{"formula": "Si(100)-(2×1), with one OH and one H on each dimer, and every OH on the same side of the row", "case": "surface Si atom (bonded to H and 2 Si, and to O of the adsorbate; 1.0 Å below the adsorbate-free surface's top heavy atom) beside reacted RuO4 (split into O2Ru (on Si) and 2 × O (on Si)), coverage 0.85 per nm²", "xc": "r²SCAN ΔSCF on r²SCAN+rVV10 geometries", "remark": "its lab check passed, but had no case like this; other products may be lower", "silicon 2p3/2 ionisation energy referred to the adsorbate-free surface's vacuum level after calibration against a single measured line [eV]": 104.65, "Si 2p3/2 binding energy shift relative to the substrate peak [eV]": 1.08, "initial-state contribution to the substrate-referenced silicon 2p3/2 binding-energy shift [eV]": 0.38, "final-state contribution to the Si 2p3/2 core-level shift relative to the substrate peak [eV]": 0.70}
{"formula": "anatase TiO2 with 1 Bi for Ti and 1 F for O in 8 formula units", "case": "lowest arrangement found, stress-free, space group Cm, the ideal anatase cell's axes a ≤ b", "xc": "r²SCAN+rVV10", "remark": "not checked against measurements; functionals give different space groups; the cell is polar, so this may be a frozen ferroelectric's response; includes local shifts around the defects", "point-charge polarization with formal ionic charges [μC/cm2]": 7.2}
{"formula": "In-Ga-Zn oxide (amorphous, 1:1:4 metal atomic ratio)", "case": "Zn atom (bonded to 4 O; 3.49 Å from the defect) at interstitial H (charge -1; as a hydroxyl; nearest metals Zn at 2.4 Å, Zn at 2.5 Å, Ga at 2.5 Å, Ga at 2.8 Å and In at 3.2 Å)", "xc": "DFT-r2SCAN", "remark": "not checked against measurements; a learned potential made the glass; it may ionize in a larger cell; metals trap two of the electrons, and in HSE06 such forms are almost never as stable as charge +1; includes a lasting rearrangement of the glass; without the cell's charged background, about 0.2 eV higher per unit of positive charge; with the core hole its sign may differ", "Zn 1s binding energy shift in the initial-state approximation, relative to the Zn mean in the pristine film [eV]": 0.18, "defect-induced initial-state shift in the Zn 1s binding energy of the same atom [eV]": 0.11}
{"formula": "hydroxylated wurtzite ZnO(0001), with 5.6 bridging OH per nm²", "case": "reaction O-H* + ZnMe2 → O-ZnMe* + CH4 (first ligand exchange), 1.08 nm² cell", "xc": "r²SCAN+rVV10", "remark": "the polar slab has an unscreened field; the saddle covers only a later part of the step", "transition-state interatomic distance of the H–C bond made in the reaction [Å]": 1.40, "transition-state interatomic distance of the Zn–O bond made in the reaction [Å]": 1.89, "TS bond length of the O–H bond that is cleaved [Å]": 1.25, "TS bond length of the Zn–C bond that is cleaved [Å]": 3.70, "lower bound on the imaginary vibrational wavenumber of the transition state [1/cm]": 1161}
{"formula": "amorphous WO3 with 4.1 × 10¹⁴ OH/cm² (model of W native oxide)", "case": "reaction OH* + Hacac → acac* + H2O (Hacac = acetylacetone (enol)), 1.46 nm² cell, gas at 10 Pa", "xc": "transition-state theory on r²SCAN+rVV10", "remark": "this method missed its lab check on sticking probabilities; one patch of a glass that a learned potential made; other bonds change too; with estimated vibrations", "lg(r_net / s⁻¹) per site, competing pathways excluded, T = 150 °C": -6.7, "lg(r_net / s⁻¹) per site, competing pathways excluded, T = 250 °C": -5.3, "lg(r_net / s⁻¹) per site, competing pathways excluded, T = 350 °C": -4.5, "lg(r_net / s⁻¹) per site, competing pathways excluded, T = 450 °C": -4.0}
{"formula": "In-Ga-Zn oxide (amorphous, 1:3:2 metal atomic ratio)", "case": "O atom (bonded to 1 In and 2 Ga at 1.83 to 2.35 Å), defect-free, quenched sample 4", "xc": "DFT-r2SCAN", "remark": "such values missed their lab check; a learned potential made the glass", "C_Q (e²qQ/h) of ¹⁷O [MHz]": 5.16, "asymmetry parameter of the nuclear quadrupole interaction": 0.74}
{"formula": "gaseous CoF(OH)", "case": "name: fluoro(hydroxo)cobalt", "xc": "B2GP-PLYP-D3(BJ)//ωB97X-D3(BJ)", "remark": "not checked against measurements; an electronic state is unsure", "IE_ad [eV]": 10.16}
{"formula": "amorphous TiO2 with 4.1 OH per nm²", "case": "reaction O-H* + MoCl5 → O-MoCl4* + HCl at a full inhibitor layer of trimethoxy(propyl)silane (bound by Si(nPr)(OMe)3 + H* → SiC5H13O2* + CH4O; 2.0 per nm²), less one molecule per cell,, 1.46 nm² cell", "xc": "rev-vdW-DF2//r²SCAN+rVV10", "remark": "not checked against measurements; one patch of a glass that a learned potential made", "E_TS relative to the separated reactants [eV]": -0.20, "activation energy E_a referenced to the adsorbed state [eV]": 1.12, "ΔE‡ shift of the TS level by the inhibitor (inhibited − uninhibited, best site on each) [eV]": 0.51, "reaction energy from the separated reactants to the adsorbed products [eV]": -0.92, "energy of the separated products relative to the separated reactants [eV]": -0.59}